DFT results

Formula	Case	Theory	Remark	A_iso(⁶⁹Ga) [MHz]	Axial hyperfine coupling constant b of ⁶⁹Ga (with A∥ = a + 2b) [MHz]
hexagonal GaN	(P_N + As_N) complex, charge +1, spin 1/2, about C1 symmetry, nucleus: Ga with 3 N at 1.92 to 1.93 Å and 1 As at 2.29 Å, 2.29 Å from the atom with the most spin, the higher in isotropic coupling's size of 2 such	r2SCAN on HSE06 geometries	the isotropic part lacks core polarization; in a test radical the isotropic part was over 25% off the all-electron value	-31.5	-1.58
β-Ga2O3	(Mg_Ga + Ge_Ga) complex, charge +1, spin 1/2, on the Ga site with 4 O at a mean 1.84 Å and the Ga site with 6 O at a mean 2.00 Å, about C1 symmetry, nucleus: Ga with 4 O at 1.82 to 1.91 Å, 3.27 Å from the atom with the most spin	DD-PBE0 on HSE06 geometries	the isotropic part lacks core polarization	-39.2	0.56